According to r²SCAN+rVV10, tetragonal SnMnTl2Te4 in I-42m, #121 (at 300 K) has a median speed (heat carriers along the worst direction) of 0.84 km/s and a median lifetime (heat carriers along the worst direction) of 14 ps. According to DFT-r2SCAN, monoclinic PtMg2Ag3O6 in C2/m, #12 (at 600 K) has a median speed (heat carriers along the worst direction) of 1.8 km/s and a median lifetime (heat carriers along the worst direction) of 13 ps. According to r²SCAN+rVV10, CdI2-type hafnium ditelluride (at 600 K) has a median speed (heat carriers along the best direction) of 1.4 km/s and a median lifetime (heat carriers along the best direction) of 11 ps. At the r²SCAN+U level, orthorhombic VUO5 in Pbcm, #57 (at 300 K) shows a median speed (heat carriers along the worst direction) of 2.0 km/s and a median lifetime (heat carriers along the worst direction) of 8.7 ps. According to r²SCAN+rVV10, rhombohedral GeP2Se6 in R3, #146 (at 600 K) has a median speed (heat carriers along the worst direction) of 1.3 km/s and a median lifetime (heat carriers along the worst direction) of 14 ps. At the DFT-r2SCAN level, tetragonal Bi2YO4Br in P4/mmm, #123 (at 600 K) shows a median speed (heat carriers along the worst direction) of 1.7 km/s and a median lifetime (heat carriers along the worst direction) of 18 ps. At the DFT-r2SCAN level, YWN3 in Ama2 (at 600 K) shows a median speed (heat carriers along the best direction) of 2.7 km/s and a median lifetime (heat carriers along the best direction) of 3.6 ps. According to r²SCAN+rVV10, orthorhombic tungsten telluride in Pmn2_1, #31 (at 300 K) has a median speed (heat carriers along the best direction) of 1.9 km/s and a median lifetime (heat carriers along the best direction) of 21 ps.